DFT results

Within LDA, the (110) surface of Ti2Pd2GaSb (I-42d) (6.4 Å film) (remark: doubtful: it includes the strain energy of another functional's geometry) is found to have a surface energy of 1.95 J/m².
Within PBEsol, the (1 1 0) face of nickel aluminum phosphide (NiAlP) (F-43m) (15.4 Å thick film) is found to have a surface energy of 1.24 J/m².
The (1 1 0) face of MnP-type WP (Pnma) (8.4 Å thick film) was studied in rev-vdW-DF2 (remark: doubtful: it includes the strain energy of another functional's geometry), where its surface energy equals 2.56 J/m².
The (1 1 0) face of La2PAs (P4/mmm) (9.1 Å thick film) was studied in r2SCAN, where its surface energy equals 0.65 J/m².
Within LDA, the (1 0 1) face of calcium aluminum oxide (Ca3Al2O6) (I4/mmm) (3.6 Å thick film) (remark: doubtful: it includes the strain energy of another functional's geometry) is found to have a surface energy of 1.20 J/m².
Within PBEsol, the (11-20) face of magnesium cadmium mercury selenide (Mg2CdHgSe4) (P3m1) (6.4 Å thick film) is found to have a surface energy of 0.37 J/m².
Within EAM (force field), the (10-10) face of Pt2Pd7 intermetallic (P-62m) (13.1 Å thick film) is found to have a surface energy of 1.90 J/m².
Within PBEsol, the (010) surface of AlCu (P21/m) (8.0 Å film) is found to have a surface energy of 1.52 J/m².
Within WC, the (1 1 0) face of Hf2Pt2GaBi intermetallic (I-42d) (8.9 Å thick film) (remark: doubtful: it includes the strain energy of another functional's geometry) is found to have a surface energy of 1.78 J/m².
The (0 1 0) face of magnesium zinc oxide (MgZn3O4) (P21/m) (6.0 Å thick film) was studied in LDA (remark: doubtful: it includes the strain energy of another functional's geometry), where its surface energy equals 2.20 J/m².
The (1 0 0) face of vanadium tungsten silicide (V2WSi2) (P4/mbm) (12.9 Å thick film) was studied in N12 (remark: doubtful: it includes the strain energy of another functional's geometry), where its surface energy equals 2.86 J/m².
The (0 1 0) face of strontium magnesium zinc fluoride (SrMgZn2F8) (Cmmm) (10.6 Å thick film) was studied in r2SCAN+D3(BJ)+SOC, where its surface energy equals 0.58 J/m².
The (010) surface of Y6AuSe5 (C2/m) (6.1 Å film) was studied in SOGGA (remark: doubtful: it includes the strain energy of another functional's geometry), where its surface energy equals 1.11 J/m².
Within SevenNet-l3i5+D3(BJ) (machine-learned potential), the (1 0 0) face of iridium bismuth sulfide (IrBiS) (Pca21) (6.1 Å thick film) is found to have a surface energy of 1.21 J/m².
Within HSE06, the (1 0 1) face of Ru2PtAl3 intermetallic (P4/mmm) (5.7 Å thick film) (remark: doubtful: it includes the strain energy of another functional's geometry) is found to have a surface energy of 2.66 J/m².
The (1 1 0) face of Ba4Mg3Ag intermetallic (P4/mmm) (5.9 Å thick film) was studied in HISS (remark: doubtful: it includes the strain energy of another functional's geometry), where its surface energy equals 0.39 J/m².
The (0 1 0) face of Y2BiSbO8 (Cmmm) (7.2 Å thick film) was studied in SevenNet-0 (machine-learned potential), where its surface energy equals 0.48 J/m².
Within PBEsol, the (1 1 0) face of ZrRhAu intermetallic (I4mm) (12.1 Å thick film) is found to have a surface energy of 1.56 J/m².
The (11-20) surface of Ce2N2Se (P-3m1) (3.9 Å film) was studied in PET-OMat-S+D3(BJ) (machine-learned potential), where its surface energy equals 1.14 J/m².
Within r2SCAN, the (1 0 0) face of calcium nickel antimonide (CaNiSb2) (P4/nmm) (4.3 Å thick film) is found to have a surface energy of 0.57 J/m².
The (11-20) face of CrIr2Pd intermetallic (R-3m) (13.4 Å thick film) was studied in SevenNet-l3i5 (machine-learned potential), where its surface energy equals 2.12 J/m².
Within r2SCAN, the (010) surface of Hg5SeTe4 (Cm) (4.6 Å film) is found to have a surface energy of 0.11 J/m².
Within GAM, the (010) surface of WMoGeSi3 (Cmcm) (4.0 Å film) (remark: doubtful: it includes the strain energy of another functional's geometry) is found to have a surface energy of 2.90 J/m².
Within PBEsol, the (0 0 1) face of TeSe (P212121) (16.8 Å thick film) is found to have a surface energy of 0.13 J/m².
Within HSE06, the (0 1 0) face of FeIr5 intermetallic (Cm) (5.4 Å thick film) (remark: doubtful: it includes the strain energy of another functional's geometry) is found to have a surface energy of 3.09 J/m².
Within PBEsol, the (1 0 0) face of Pt5Ag4 intermetallic (I4/mmm) (8.5 Å thick film) is found to have a surface energy of 1.95 J/m².
Within HSE06, the (110) surface of HfTi2V2N5 (I4/mmm) (8.5 Å film) (remark: doubtful: it includes the strain energy of another functional's geometry) is found to have a surface energy of 1.16 J/m².
The (1 0 0) face of In4GeS3 (Pmmn) (8.3 Å thick film) was studied in optPBE-vdW (remark: doubtful: it includes the strain energy of another functional's geometry), where its surface energy equals 0.38 J/m².
Within rMS-RPBEl, the (0 1 0) face of HfIn2 intermetallic (Cmmm) (6.7 Å thick film) (remark: doubtful: it includes the strain energy of another functional's geometry) is found to have a surface energy of 1.19 J/m².
The (0001) surface of Ho2O3 (P-3m1) (11.5 Å film) was studied in MACE-MPA-0 (machine-learned potential) (remark: not the ground state), where its surface energy equals 0.86 J/m².
The (1 0 0) face of calcium platinum hydride (CaPtH4) (Immm) (11.6 Å thick film) was studied in PBEsol, where its surface energy equals 0.61 J/m².
Within N12, the (1 1 0) face of RuCuZn2 intermetallic (Fm-3m) (6.2 Å thick film) (remark: doubtful: it includes the strain energy of another functional's geometry) is found to have a surface energy of 1.70 J/m².